Computed values

With PBE0-D3(BJ)/SMD//B3LYP-D4, we obtain for the aqueous cleavage of the Si-O bond of Si(CH2NH2)(OH)2-OSiH3 (a cluster model of a low-k film or a silane's monolayer) by HF (3 extra explicit H2O, [etchant] = 1 M, associative pathway) (remark: this method missed its lab check) a relative Gibbs energy of the pre-reactive complex (25 °C, separated reactants as zero) of -59.0 kJ/mol, a Gibbs free energy of the first transition state (Si-F bond formation) relative to the separated reactants at 25 °C of -24.0 kJ/mol, a ΔG of the adduct intermediate with respect to the separate reactants at 25 °C of -39.7 kJ/mol, a ΔG‡(TS2) with respect to the separated reactants for Si–O bond scission at 25 °C of -6.2 kJ/mol and a Gibbs free energy of the product complex relative to the separated reactants at 25 °C of -38.9 kJ/mol. Calculations on OH* on Ir(111) at an EtCp precoverage of 1.9 nm⁻² (surface cell area 1.61 nm²) with rev-vdW-DF2 (remark: this method missed its lab check on clean surfaces; the clean surface's cell may differ in width) yield a coverage-induced change in adsorption energy from the clean surface (positive if weaker) of -0.05 eV. Calculations on the reaction PH* → H* + P* on Si-terminated MnP-type RhSi(011) (axes b < a < c) with rev-vdW-DF2 (remark: not checked against measurements) yield a reaction energy with each species adsorbed separately of -0.15 eV. Calculations on the gas-phase dissociative ionization e⁻ + PbF2 → PbF⁺ + F + 2 e⁻ with B2GP-PLYP-D3(BJ)//ωB97X-D3(BJ) (remark: not checked against measurements) yield a thermodynamic threshold energy at 0 K of 11.92 eV. With r2SCAN on r2SCAN+rVV10 geometries, we obtain for one N2 molecule in hydrogenated amorphous carbon (a-C:H) with 36% H (modelled as C96H54) (at one cell's bottleneck, in a ring of 26 C atoms, centred 1.4 Å from the nearest atom of the undisturbed glass, closest contact N to H 1.69 Å) (remark: not checked against measurements; the glass is a bond-switching model; for the intact gas, which may also react with the glass) an activation energy of permeability (peak of the lowest-barrier path across the glass, gas-phase reference) of 2.55 eV and a diffusion activation energy ED (maximum along the most favourable pathway through the glass, measured from the most stable site) of 2.59 eV. With B2GP-PLYP-D3(BJ)//ωB97X-D3(BJ), we obtain for gaseous SOF4 (name: thionyl tetrafluoride) an EA_ad of 2.43 eV. With r2SCAN+rVV10, we obtain for Sr3Hf2O7 in the Ruddlesden-Popper structure ((001) film at 0% biaxial strain, space group Cmc21, the ideal Ruddlesden-Popper cell's axes a ≤ b) (remark: not checked against measurements) a cell parameter a of 4.079 Å, a unit-cell dimension b of 4.079 Å, a lattice constant c of 20.848 Å, a V_cell/Z of 173.40 Å^3 and an average M–X–M angle between connected octahedra of 159.5 degrees. Calculations on a N-for-O substitution in beta-gallium oxide (space group C2/m, No. 12) (charge +1, on the O site with 3 Ga at 1.84 to 1.94 Å, atom: Ga with 3 O at 1.83 to 1.87 Å and 1 N at 1.96 Å, 2.0 Å from the defect) with PBEsol ΔSCF on r2SCAN geometries (remark: such values missed their lab check, which had only other elements) yield a ΔEB(Ga 2p) relative to the same site in the perfect lattice of 0.39 eV and a Ga 2p binding energy minus its site-averaged value in the defect-free lattice of 0.45 eV.